Computed values

CuAl2O3(OH) (P21/m) | r2SCAN+D4 | bulk modulus: 160 GPa
Cu3PtBa4 (Amm2) | DFT (r2SCAN) | bulk modulus: 20 GPa
murdochite-type MnNi6O8 | r2SCAN+U | bulk modulus: 185 GPa
Mn4GeAs3 (Pm-3m) | DFT (r2SCAN) | bulk modulus: 81 GPa
La5CTe4 (I4/m) | r2SCAN+rVV10 | bulk modulus: 60 GPa
In5Se (C2/m) | r2SCAN+rVV10 | bulk modulus: 37 GPa
SrIr2BeB (Fdd2) | DFT (r2SCAN) | bulk modulus: 144 GPa
GeSi4As (R-3m) | r2SCAN+D4 | bulk modulus: 88 GPa
Ru2Rh3 (P-3m1) | DFT (r2SCAN) | bulk modulus: 302 GPa
CuScRb2P2 (P-4m2) | r2SCAN+rVV10 | bulk modulus: 33 GPa
TlZr2ScC2S2 (R-3m) | DFT (r2SCAN) | bulk modulus: 105 GPa
FeNdBaO4 (Pnma) | r2SCAN+U | bulk modulus: 128 GPa